First-principles data

formula & case & method & remark & result \\
\hline
Al2O3 on In0.5Ga0.5As(001) (As-term.) & As dangling bond (backed by one Al, one Ga and one In) with added F (charge -2; 0.1 Å into the In0.5Ga0.5As from the interface; nearest its centre are Al at 1.4 Å, As at 1.7 Å and F at 1.7 Å) in a stack & PBEsol on HSE06 geometries & atoms' shifts narrowly missed their lab check; one small model of the interface; the alloy is an ordered stand-in; the passivant doesn't stay bonded at the defect; the defect has rebonded away from its first site & defect-induced initial-state Al 2p core-level shift for one atom 1.4 Å from the defect center -0.66 eV; defect-induced initial-state As 3d core-level shift for one atom 1.7 Å from the defect center -1.11 eV; defect-induced initial-state O 1s core-level shift for one atom 2.4 Å from the defect center -0.50 eV; defect-induced initial-state Ga 2p core-level shift for one atom 2.8 Å from the defect center -0.46 eV; defect-induced initial-state O 1s core-level shift for one atom 2.9 Å from the defect center -0.67 eV; defect-induced initial-state O 1s core-level shift for one atom 3.2 Å from the defect center -0.62 eV \\
transition state for protolytic elimination of HI from HfI4 + HN(CH3)2 to form Hf(N(CH3)2)I3 in the gas phase & on the singlet potential energy surface & ωB97X-D3(BJ) & - & imaginary frequency ν‡ (absolute value) 88 1/cm; sum of Hirshfeld charges on the atoms of the first reactant -0.03 e \\
MFM capacitor at V = 0 (film: Pca21 Hf0.5Zr0.5O2 (001), both electrodes: W (110)) & 8 cation planes thick, ordered alloy, bcc W strained to fit the film, abrupt single-domain model, polarization counted from cubic fluorite, with Ti in place of all the outermost cations at its top interface, at the top electrode & r²SCAN+rVV10 & this method missed its lab check; includes any change in the interface's bonding & electron barrier change ΔΦn upon polarization switching (away from the electrode minus toward it) -0.36 eV; effective electrode screening length (λ_eff) -0.027 angstrom \\
lone Na ad-atom on Au(111) & - & transition-state theory on RPBE with r²SCAN+rVV10's prefactor & the same calculation in r2SCAN+rVV10 missed its lab check on barriers; only a scale, as the barrier is under 3 kT & jump rate per path along the easiest diffusion direction at 25 °C 6.6e+11 s⁻¹; jump rate per path along the easiest diffusion direction at 100 °C 7.8e+11 s⁻¹; jump rate per path along the easiest diffusion direction at 250 °C 9.3e+11 s⁻¹; jump rate per path along the easiest diffusion direction at 400 °C 1e+12 s⁻¹ \\